According to r²SCAN+U, NiPtPoO6 (space group P4_2nm) has a volume of 11.6 Å³ per atom. At the DFT (r2SCAN) level, ThNiAl4Si2 (space group P4/mmm) shows a volume of 17.1 Å³ per atom. At the r²SCAN+U level, spinel CaCr2O4 shows a formation energy of -2.64 eV per atom. Measurements on CaCr2O4 (phase not stated) find a formation enthalpy of -1830 kJ/mol, or -2.709 eV/atom (298 K). According to DFT (r2SCAN), ZrNb2Ir (space group F-43m) has a calculated band gap with spin-orbit coupling of 0.00 eV. At the DFT (r2SCAN) level, Ca2MnRh3Ge4 (space group P-4m2) (remark: metallic, and in good metals electrons carry most of the heat) shows a bulk over shear modulus of 3.47, a longitudinal sound speed of 4.72 km/s, a transverse sound speed of 2.15 km/s, a mean sound speed of 2.43 km/s, a Debye temperature of 275 K and a minimum lattice thermal conductivity of 0.73 W/(m K). At the DFT (r2SCAN) level, CrAl5 (space group R-3c) shows a mean Bader basin volume (Cr) of 15.7 Å³ and a mean Bader basin volume (Al) of 14.6 Å³. According to DFT (r2SCAN), SrFe2In9 (space group P6/mmm) has a net magnetic moment of 0.00 μB per atom. At the DFT (r2SCAN) level, SrZrV2O8 (space group C2/m) shows a mean electron effective mass of 1.30 electron masses.